DFT results

formula; symmetry; system; theory; remark; largest local spin magnetic moment μ_spin [μ_B]
monoclinic Ba₂CN₂I₂; C2/m; neutral carbon-on-iodine antisite, 28 atoms per supercell; r2SCAN; doubtful; 2.398